formula & symmetry & method & absorption cross section per unit volume of a small sphere in water from 400 to 700 nm [μm²/μm³] & absorption cross section per unit volume of a small sphere in water from 700 to 1350 nm [μm²/μm³] \\
\hline
Ag2AuSiTe4 & I-42m & r2SCAN+rVV10 & 10 & 10 \\
Ta3Zn2N & P4132 & DFT-r2SCAN & 13 & 3.9 \\
HfCoAl & P-62m & DFT-r2SCAN & 11 & 3.2 \\
ScRhGe & P4/nmm & DFT-r2SCAN & 13 & 6.9 \\
Zr2ZnGa2 & Fdd2 & DFT-r2SCAN & 15 & 5.6 \\
Ti2PdPt & Cmmm & DFT-r2SCAN & 16 & 5.0 \\
MgHfPdCu & F-43m & DFT-r2SCAN & 25 & 6.2 \\
Sr2Cu4Zn5 & C2/m & DFT-r2SCAN & 26 & 3.2 \\